compound	case	method	remark	result
amorphous SiO2 slab bearing 4.1 OH per square nanometer of surface	band of the skeletal bend at N bonded to two C and Si (mixed with the skeletal bend at Si bonded to two C, N and O; one mode per cell) at the reacting site after the step O-H* + SiMe3(NEt2) → O-SiMe2(NEt2)* + CH4, 1.5 nm² supercell	PBEsol	such values missed their lab check in r2SCAN+rVV10; one small patch, and a learned potential made the glass; the product may have lower forms	harmonic wavenumber 534 cm-1
fluorinated monoclinic HfO2(-111), with 18.3 F per nm²	I atom (bonded to Hf, and to Hf of the surface) of intact adsorbed HfI4, coverage 0.76 per nm²	HSE06 ΔSCF on r2SCAN+rVV10 geometries	not checked against measurements; the surface is metastable, as it has a lower form; at best metastable, as a reacted form is lower; a bond of the surface opens	core-level I 3d5/2 binding-energy shift (relative to I bonded to Hf in gaseous HfI4) -0.82 eV